First-principles data

At the PBEsol level, Sr3LaTaAl3O12 (Amm2) shows a first-shell O bond distance (max.) of 1.969 Å.
At the r2SCAN level, MgZn2O3 (Imm2) (pressure: 15 GPa) shows a first-shell O bond distance (max.) of 1.927 Å and a ΔV/V of -8.350 %.
According to PBEsol, TiSi2O6 (C222) has a first-shell O bond distance (max.) of 1.803 Å.
At the PBEsol level, CaFeSi2O6 (C2/c) ((100) biaxial strain, ε = -2%) shows a first-shell O bond distance (max.) of 1.687 Å and a strain along the (100) plane normal of 1.495 %.
According to PBEsol, YCrO3 (Pnma) (+1.5% biaxial strain in the (001) plane) (remark: not the ground state) has a first-shell O bond distance (max.) of 2.280 Å and a strain along the (001) plane normal of -1.479 %.
According to PBEsol, ScNbO4 (Pmn21) has a first-shell O bond distance (max.) of 2.140 Å.
At the r2SCAN level, TaNb2WO8 (P-1) (uniaxially strained by -3% along [010]) shows a first-shell O bond distance (max.) of 2.094 Å and a mean ε_trans of 0.758 %.
At the PBEsol level, NaLiMo2O4 (C2/m) ((100) biaxial strain, ε = +0.8%) shows a first-shell O bond distance (max.) of 2.407 Å and a strain along the (100) plane normal of -0.462 %.
According to PBEsol, Nb2ZrMoO8 (Pmm2) has a first-shell O bond distance (max.) of 2.596 Å.
According to PBE, WTiO4 (Cmmm) (+1% biaxial strain in the (010) plane) has a first-shell O bond distance (max.) of 2.031 Å and a strain along the (010) plane normal of -0.429 %.
At the PBE level, Ge2N2O (Cmc2_1) ((001) biaxial strain, ε = +1%) shows a first-shell O bond distance (max.) of 1.797 Å and a strain along the (001) plane normal of -0.213 %.
At the PBE level, Cd2Sc2InGaO8 (C2/m) (-1% biaxial strain in the (010) plane) shows a first-shell O bond distance (max.) of 2.219 Å and a strain along the (010) plane normal of 0.853 %.
At the PBEsol level, HfVTi2O8 (Cmmm) (-1.6% uniaxial strain along [100]) shows a first-shell O bond distance (max.) of 2.057 Å and a mean ε_trans of 0.256 %.
At the r2SCAN level, ordered Ge0.5Si0.5O2 (Imm2) (pressure: 7.5 GPa) shows a first-shell O bond distance (max.) of 1.742 Å and a ΔV/V of -17.07 %.
At the PBEsol level, GaAlO3 (Cm) (+1.5% biaxial strain in the (001) plane) shows a first-shell O bond distance (max.) of 2.066 Å and a strain along the (001) plane normal of -0.839 %.
At the r2SCAN level, β-Y2Si2O7 (uniaxially strained by +3% along [001]) shows a first-shell O bond distance (max.) of 1.639 Å and a mean ε_trans of -0.987 %.
At the PBEsol level, Ba2ScTaO6 (Pmm2) (-3% biaxial strain in the (010) plane) shows a first-shell O bond distance (max.) of 2.247 Å and a strain along the (010) plane normal of 1.988 %.
According to PBEsol, TiGeO4 (P21/c) (-1.5% uniaxial strain along [100]) has a first-shell O bond distance (max.) of 1.961 Å and a mean ε_trans of 0.501 %.
At the PBEsol level, HfVO4 (P2_1/c) (uniaxially strained by +0.8% along [010]) shows a first-shell O bond distance (max.) of 2.096 Å and a mean ε_trans of -0.322 %.
At the r2SCAN level, brannerite-type ZnV2O6 (pressure: 2 GPa) shows a first-shell O bond distance (max.) of 1.838 Å and a ΔV/V of -2.332 %.
According to PBE+D3(BJ), ordered Mg0.5Zn0.5O (Pmma) ((100) biaxial strain, ε = -1%) has a first-shell O bond distance (max.) of 2.179 Å and a strain along the (100) plane normal of 0.931 %.
At the PBEsol level, Mg2GaAl3O8 (Cm) (uniaxially strained by +2.4% along [010]) shows a first-shell O bond distance (max.) of 2.058 Å and a mean ε_trans of -0.877 %.
According to LDA, YLiS2O8 (Amm2) has a first-shell O bond distance (max.) of 1.505 Å.
According to PBEsol, Sn2HfTiO6 (Amm2) (uniaxially strained by +1.2% along [001]) has a first-shell O bond distance (max.) of 2.199 Å and a mean ε_trans of -0.248 %.
According to PBE, γ-TeO2 (P212121) (-0.75% biaxial strain in the (001) plane) has a first-shell O bond distance (max.) of 2.101 Å and a strain along the (001) plane normal of 0.390 %.
At the PBEsol level, Ti3SiO8 (Cmmm) shows a first-shell O bond distance (max.) of 1.978 Å.
According to r²SCAN+D3(BJ), MgSn5O6 (Cm) (pressure: 20 GPa) has a first-shell O bond distance (max.) of 2.155 Å and a ΔV/V of -21.70 %.
According to PBE, CaSrTi2O6 (Pmm2) has a first-shell O bond distance (max.) of 1.969 Å.
At the r2SCAN level, Ag2CO3 (C2/m) (pressure: 5 GPa) shows a first-shell O bond distance (max.) of 1.291 Å and a ΔV/V of -7.942 %.
At the PBE level, brookite TiO2 ((010) biaxial strain, ε = +0.8%) shows a first-shell O bond distance (max.) of 2.103 Å and a strain along the (010) plane normal of -0.814 %.
At the r2SCAN level, SnWO5 (Pmm2) (pressure: 8 GPa) shows a first-shell O bond distance (max.) of 2.098 Å and a ΔV/V of -4.095 %.
According to r2SCAN, LaTiNO2 (Pmma) has a first-shell O bond distance (max.) of 2.086 Å.